First-principles data

compound; space group; system; functional; remark; calculated direct gap Eg,dir [eV]
Cd2SeTe; R3m; -; PBEsol; doubtful: the gap is so narrow that the bands may be crossed or inverted; 0.116
Na3LiS4; P-3m1; biaxially strained by -2.4% in the (0001) plane; GW (G0W0@PBE); -; 2.728
Cs2SiCl2F4; I4/mmm; -1% biaxial strain in the (110) plane; r²SCAN; -; 6.213
CsAuTe; Pmma; (001) biaxial strain, ε∥ = -3.6%, ε⊥ = 0; HSE06@PBE; -; 1.640